Q: What does DFT-r2SCAN give for Fe replacing Al or In at the interface of In0.5Al0.5As grown on InP(001) (1.43×10¹⁴ per cm²)?
A: The E(Al site, bulk In0.5Al0.5As) − E(main interface site) is 0.12 eV.

Task: estimate the DFT-r2SCAN result for GaP on Si(001) with S incorporated on Si sites at the interface (1.69×10¹⁴ per cm²).
Answer: energy on the substitutional site in the interior of Si relative to the main interface site 0.25 eV, substitutional impurity energy in the seventh atomic plane of silicon, referenced to the principal interface site 0.25 eV, energy at the substitutional site in the third Si atomic layer relative to the main interface site 0.38 eV and energy change on moving the impurity from the main interface site to a substitutional site in the second atomic layer of Si 0.00 eV

Q: What does DFT-r2SCAN give for interfacial W occupying the Ti site in the C54-TiSi2(111)/Si(001) contact (1.12×10¹⁴ per cm²) (remark: an idealized interface; this method failed its lab check)?
A: The ΔE (interstitial in Si bulk minus main interface site) is 4.35 eV, the energy relative to the main interface site for a dopant substituting for Ti in the 3rd atomic layer of C54-TiSi2 is 0.00 eV and the energy difference between X_Ti in bulk TiSi2 (C54) and the impurity at the main interface site (bulk minus interface) is 0.03 eV.

Task: estimate the DFT-r2SCAN result for S in place of N at the interface of TiN(111) on GaN(10-10) (3.03×10¹⁴ per cm²) (remark: the contact is strongly strained; a lone dopant may differ; an idealized interface; this method failed its lab check on Si and Ge).
Answer: E(N site, bulk TiN) − E(main interface site) 2.04 eV

Q: What does DFT-HSE06 give for In substituting for Ge or Si at the NiSi0.5Ge0.5(10-1)/Si0.5Ge0.5(111) interface (1.88×10¹⁴ per cm²) (remark: an idealized interface; the same calculation in r2SCAN failed its lab check)?
A: The E(Si site, bulk Si0.5Ge0.5) − E(main interface site) is 1.48 eV, the ΔE vs. main interface site (Ge site, 3rd atomic layer of Si0.5Ge0.5) is 1.18 eV, the energy of the Si-site substitutional defect in the first atomic layer on the NiSi0.5Ge0.5 side, relative to the primary interface site is 0.00 eV and the E(Ge site, bulk NiSi0.5Ge0.5) − E(main interface site) is 0.70 eV.

Q: What does DFT-r2SCAN give for TiGe2(010)/Ge(001) interface with interstitial Cl (1.24×10¹⁴ per cm²) (remark: another sort of site lies lower; the contact is strongly strained; an idealized interface; this method failed its lab check)?
A: The ΔE (interstitial in Ge bulk minus main interface site) is 3.16 eV, the energy of the Ge-site substitutional defect in the first atomic layer on the TiGe2 side, relative to the primary interface site is -0.15 eV, the energy of an interstitial at the interface relative to the main interface site is 0.00 eV, the interstitial site energy in the bulk-like region of TiGe2, referenced to the main interfacial site is 3.71 eV and the E(Ge site, bulk TiGe2) − E(main interface site) is 1.62 eV.

Q: What does DFT-r2SCAN give for an interfacial C_Ge or C_Si defect in the Si0.5Ge0.5/Si(001) heterostructure (1.69×10¹⁴ per cm²) (remark: the alloy is an ordered stand-in)?
A: The E(Si site, bulk Si0.5Ge0.5) − E(main interface site) is 0.23 eV and the E(Ge site, bulk Si0.5Ge0.5) − E(main interface site) is 0.21 eV.

Task: estimate the DFT-HSE06 result for hydrogen interstitial defect at the interface of SiO2 with silicon (001), abrupt model (1.69×10¹⁴ per cm²) (remark: another sort of site lies lower; a nearly equal site gives another shift; energies inside the oxide are probably several eV too high; an idealized interface; this method failed its lab check).
Answer: ΔE (interstitial in Si bulk minus main interface site) 0.15 eV, energy of an interstitial at the interface relative to the main interface site 0.00 eV, relative total energy with the impurity replacing an interfacial O atom, main interface site as zero -0.65 eV and interstitial site energy in the bulk-like region of SiO2, referenced to the main interfacial site 0.65 eV

Task: estimate the DFT-r2SCAN result for platinum replacing titanium at the interface of TiC(111) with 4H-SiC(000-1) (3.05×10¹⁴ per cm²) (remark: a lone dopant may differ; an idealized interface; this method failed its lab check on Si and Ge).
Answer: E(X_Si, second atomic layer, 4H-SiC) − E(main interface site) 0.07 eV, energy of the Ti-site substitutional defect in the first atomic layer on the TiC side, relative to the primary interface site 0.00 eV, ΔE vs. main interface site (Ti site, 3rd atomic layer of TiC) 0.85 eV and E(Ti site, bulk TiC) − E(main interface site) 0.65 eV

Q: What does DFT-r2SCAN give for an interfacial Bi_Ge or Bi_Si defect in the Si0.5Ge0.5/Si(111) heterostructure (1.95×10¹⁴ per cm²) (remark: the alloy is an ordered stand-in)?
A: The energy on the substitutional site in the interior of Si relative to the main interface site is 0.00 eV, the energy change on moving the solute from the main interface site to a substitutional site in the 6th Si atomic layer is 0.01 eV, the energy at the substitutional site in the third Si atomic layer relative to the main interface site is 0.01 eV, the substitutional impurity energy in the first atomic plane of silicon, referenced to the principal interfacial site is 0.00 eV, the E(Si site, bulk Si0.5Ge0.5) − E(main interface site) is 0.12 eV and the E(Ge site, bulk Si0.5Ge0.5) − E(main interface site) is 0.06 eV.

Q: What does DFT-HSE06 give for Ga-site Ge at the interface of TiN(111) with GaN(10-10) (3.03×10¹⁴ per cm²) (remark: a nearly equal site gives another shift; a lone dopant may differ; an idealized interface; the same calculation in r2SCAN failed its lab check on Si and Ge)?
A: The E(Ga site, bulk GaN) − E(main interface site) is 1.91 eV, the ΔE vs. main interface site (Ga site, 3rd atomic layer of GaN) is 0.84 eV, the dopant energy on the Ga lattice site in the second GaN atomic layer from the interface, relative to the primary interface site is 0.00 eV and the energy of the Ti-site substitutional defect in the first atomic layer on the TiN side, relative to the primary interface site is 0.06 eV.

Q: What does DFT-r2SCAN give for substitutional Hf at the SiO2/Si(001) interface, Si site, abrupt interface model (1.69×10¹⁴ per cm²) (remark: energies inside the oxide are probably several eV too high; an idealized interface; this method failed its lab check)?
A: The energy on the substitutional site in the interior of Si relative to the main interface site is 3.91 eV, the energy change on moving the solute from the main interface site to a substitutional site in the 6th Si atomic layer is 3.88 eV, the energy at the substitutional site in the third Si atomic layer relative to the main interface site is 3.85 eV, the substitutional impurity energy in the first atomic plane of silicon, referenced to the principal interfacial site is 1.03 eV, the relative total energy with the impurity replacing an interfacial Si atom, main interface site as zero is 0.00 eV and the E(Si site, bulk SiO2) − E(main interface site) is 0.23 eV.